First-principles data

## CoCuAl<sub>6</sub> (No. 47), neutral Cu<sub>Co</sub> defect, 32-atom simulation cell, with respect to the elemental phases
AM05 results
remark: doubtful: it includes the strain energy of another functional's geometry
formation energy: 0.7 eV

## AlBP<sub>2</sub> (No. 31), neutral v<sub>P</sub> defect (4-fold site), 32-atom simulation cell, with respect to the elemental phases
HSE06 hybrid DFT results
remark: doubtful: it includes the strain energy of another functional's geometry
formation energy: 2.4 eV

## HfZrCN (No. 99), neutral v<sub>N</sub> defect (next to 2 Hf and 4 Zr), 48-atom simulation cell, with respect to the elemental phases
vdW-DF3-opt1 results
remark: doubtful: it includes the strain energy of another functional's geometry
formation energy: 3.9 eV

## Mg<sub>2</sub>LaAg (No. 216), neutral v<sub>Ag</sub> defect, 64-atom simulation cell, with respect to the elemental phases
r2SCAN+SOC results
remark: doubtful: it includes the strain energy of another functional's geometry
formation energy: 1.4 eV

## InGa3AsSb3 (R3m), neutral H interstitial, 32-atom cell, from the pure elements
PET-MAD-S 1.6 (machine-learned potential) results
formation energy: 0.9 eV

## Yb<sub>4</sub>Rh<sub>7</sub>As<sub>6</sub> (No. 229), neutral v<sub>Yb</sub> defect, 34-atom simulation cell, with respect to the elemental phases
PET-OMat-S (machine-learned potential) results
formation energy: 2.8 eV

## Cd<sub>2</sub>Hg<sub>3</sub>ZnSe<sub>6</sub> (No. 156), neutral Li<sub>i</sub> defect, 36-atom simulation cell, with respect to the elemental phases
GGA-PBEsol results
remark: doubtful
formation energy: -0.7 eV

## Ba2ThCu2Se5 (C2/m), neutral Th interstitial, 30-atom cell, from the pure elements
PET-OMat-S (machine-learned potential) results
formation energy: 3.6 eV

## NaSrLaBr<sub>6</sub> (No. 143), neutral v<sub>Br</sub> defect (next to 8 Br, 2 La, 1 Na and 1 Sr), 27-atom simulation cell, with respect to the elemental phases
r2SCAN meta-GGA results
formation energy: 3.8 eV

## Ca<sub>5</sub>InSi<sub>2</sub> (No. 69), neutral v<sub>Si</sub> defect, 32-atom simulation cell, with respect to the elemental phases
GGA-PBEsol results
formation energy: 1.5 eV

## PbSnSeTe (No. 10), neutral Te<sub>Sn</sub> defect, 32-atom simulation cell, with respect to the elemental phases
WC results
remark: doubtful: it includes the strain energy of another functional's geometry
formation energy: 1.5 eV

## Mg3NbCo8 (P3m1), neutral Co-on-Mg antisite (next to 12 Co, 3 Mg and 1 Nb), 36-atom cell, from the pure elements
r2SCAN meta-GGA results
formation energy: 0.5 eV

## CaMg<sub>8</sub>Al<sub>4</sub> (No. 12), neutral Al<sub>Mg</sub> defect (14-fold site), 26-atom simulation cell, with respect to the elemental phases
GGA-PBEsol results
formation energy: 0.2 eV

## TiHf2NbC4 (P2/m), neutral H interstitial, 32-atom cell, from the pure elements
MACE-MPA-0 (machine-learned potential) results
formation energy: 0.8 eV

## K5PdO2Br (P4/mmm), neutral Pd-on-Br antisite, 36-atom cell, from the pure elements
HSE06 hybrid DFT results
remark: doubtful: it includes the strain energy of another functional's geometry
formation energy: 4.7 eV

## Ti<sub>3</sub>SnH (No. 221), neutral Sn<sub>Ti</sub> defect, 35-atom simulation cell, with respect to the elemental phases
PET-OMAD-S (machine-learned potential) results
formation energy: 1.0 eV

## Sc3GaO (Pm-3m), neutral Ga-on-Sc antisite, 40-atom cell, from the pure elements
SevenNet-0 (machine-learned potential) results
formation energy: 1.1 eV

## Ta5MoN6 (P31m), neutral Ta vacancy (6-fold site), 36-atom cell, from the pure elements
GGA-PBEsol results
formation energy: 2.2 eV

## Sr<sub>2</sub>Cu<sub>6</sub>As<sub>5</sub> (No. 139), neutral Sr<sub>i</sub> defect, 26-atom simulation cell, with respect to the elemental phases
GGA-PBEsol results
formation energy: 1.8 eV

## LiCd<sub>2</sub>AlSe<sub>4</sub> (No. 82), neutral Li<sub>Cd</sub> defect (site 2 of 2), 40-atom simulation cell, with respect to the elemental phases
r2SCAN meta-GGA results
formation energy: 0.5 eV

## Ca<sub>2</sub>InBiN (No. 123), neutral v<sub>N</sub> defect, 30-atom simulation cell, with respect to the elemental phases
GGA-PBEsol results
formation energy: 0.2 eV

## Na<sub>2</sub>AuCoO<sub>4</sub> (No. 38), neutral v<sub>Co</sub> defect, 32-atom simulation cell, with respect to the elemental phases
r2SCAN meta-GGA results
remark: not the ground state
formation energy: 5.6 eV

## Ir<sub>5</sub>In<sub>3</sub> (No. 65), neutral v<sub>Ir</sub> defect (site 1 of 3), indium-rich, 32 atoms/cell
r2SCAN meta-GGA results
formation energy: 0.5 eV

## Sr2RhPt3Si4 (P-4m2), neutral Pt interstitial, 30-atom cell, from the pure elements
r2SCAN+SOC results
remark: doubtful: it includes the strain energy of another functional's geometry
formation energy: 1.7 eV

## InGaAlSb<sub>3</sub> (No. 6), neutral v<sub>In</sub> defect (site 2 of 2), 48-atom simulation cell, with respect to the elemental phases
GGA-PBEsol results
remark: doubtful
formation energy: 1.5 eV

## LaRhPd<sub>2</sub>Al<sub>4</sub> (No. 166), neutral Pd<sub>Rh</sub> defect, 32-atom simulation cell, with respect to the elemental phases
r2SCAN meta-GGA results
formation energy: 0.5 eV

## Cr2FePt9 (P4/mmm), neutral Pt-on-Fe antisite, 48-atom cell, from the pure elements
r2SCAN meta-GGA results
formation energy: 1.4 eV

## HfZr<sub>2</sub>NbZn<sub>8</sub> (No. 8), neutral v<sub>Zn</sub> defect (site 3 of 4), 36-atom simulation cell, with respect to the elemental phases
r2SCAN meta-GGA results
formation energy: 2.1 eV

## Y<sub>8</sub>GaAl<sub>2</sub> (No. 2), neutral Al<sub>i</sub> defect, 33-atom simulation cell, with respect to the elemental phases
rev-vdW-DF2 results
remark: doubtful: it includes the strain energy of another functional's geometry
formation energy: -0.1 eV

## Fe3Pt2Ni7 (P4/mmm), neutral Pt-on-Ni antisite (next to 4 Fe, 4 Ni and 4 Pt), 48-atom cell, from the pure elements
GGA-PBEsol results
formation energy: 0.1 eV

## Cu9ZnGa2 (P4/mmm), neutral Cu-on-Ga antisite, 48-atom cell, from the pure elements
GGA-PBEsol results
formation energy: 0.4 eV

## Mg<sub>14</sub>CuAl (No. 187), neutral Al<sub>Mg</sub> defect (next to 1 Al, 1 Cu and 10 Mg), 48-atom simulation cell, with respect to the elemental phases
DFT-LDA results
remark: doubtful: it includes the strain energy of another functional's geometry
formation energy: 0.3 eV